Computed values

| formula | symmetry | case | functional | remark | result |
|---|---|---|---|---|---|
| AlH2Cl adsorbed on the Al/Ru-terminated RuAl(110) surface | - | - | rev-vdW-DF2 | - | ΔE_ZPE upon adsorption 0.02 eV; net Bader charge of the adsorbate 0.53 e; Δφ on adsorption at 1.01 nm² per adsorbate 0.43 eV; wavenumber of the stiffest harmonic adsorbate mode 1780 cm⁻¹ |
| SiH3Cl(ads) → SiH2Cl(ads) + H(ads) on Si-terminated TaSi2(10-12), CH3O-precovered at 7.9 nm⁻² | - | slab area 1.53 × 10⁻¹⁴ cm² per cell | optB88-vdW//rev-vdW-DF2 | the same calculation in rev-vdW-DF2 missed its lab check on clean surfaces' barriers; the layer has a lower arrangement that the search missed; the saddle has no imaginary mode on a rigid slab; the surface itself rearranges; the search may have missed a lower arrangement of the layer; may include a further rebuilding of the surface; any barrier to entering the layer is left out; the saddle is mainly another motion than the bond's breaking | apparent activation energy relative to the gas-phase reactant -0.10 eV |
| amorphous In2O3 | - | In atom (bonded to 5 O at 2.03 to 2.18 Å), defect-free, quenched sample 6 | HSE06 on r2SCAN geometries | such values missed their lab check, which had only other elements; a learned potential made the glass | ¹¹⁵In quadrupolar coupling constant C_Q 96 MHz |
| zirconia | Pca2_1, #29 | polar orthorhombic structure with a > c > b, (001) plane sheared in the [010] direction, all other stresses relaxed to zero | r2SCAN meta-GGA | - | small-strain shear modulus 86 GPa |
| 4H-SiC(0001), with one H on each top Si atom | - | etch step (*C)3Si• + CF4(g) → (*C)3SiF + CF3(g) (the dangling bond taking F from CF4), 0.98 nm² cell | HSE06-D3(BJ)//r2SCAN+rVV10 | not checked against measurements; on the hexagonally stacked one of this polytype's two terraces | energy of adsorption before reaction (negative = favourable) -0.13 eV; ΣE(isolated products) − ΣE(isolated reactants) -1.03 eV; ΔE (separated reactants → adsorbed products) -1.18 eV; desorption energy of the gas-phase product 0.15 eV |
| trinickel silicide | Pm-3m, #221 | vacancy-mediated Fe diffusion, occupying the Ni lattice site, associated with a missing Ni atom | r2SCAN meta-GGA | not checked against measurements | solute–vacancy binding enthalpy at 0 K (positive when the pair is bound) 0.05 eV |
| Cl-terminated Si0.5Ge0.5(100)-(2×1) (one Cl per dimer atom) | - | surface Cl atom (bonded to Si; 1.9 Å below the adsorbate-free surface's top heavy atom) beside intact adsorbed RuO4, at a coverage of 0.82/nm² | r2SCAN ΔSCF on r2SCAN+rVV10 geometries | its lab check passed, but had no case like this; one random arrangement of the alloy; at best metastable, as a reacted form is lower; a bond of the surface opens | E_B(Cl 2p3/2) (adsorbate-free surface E_vac = 0, calibrated to one experimental line) 204.93 eV |
| ordered Hf0.5Zr0.5O2 | Pc, #7 | (H_i–Mg_Hf) defect complex, spin state with total moment 0 μB for defect charge +1 and 1 μB for defect charge 0 | HISS | one charge is never the lowest (negative U) | configuration-coordinate difference ΔQ between the q = +1 and q = 0 equilibrium geometries 5.70 amu^½ Å; largest atom displacement on changing charge state, +1/0 0.99 Å |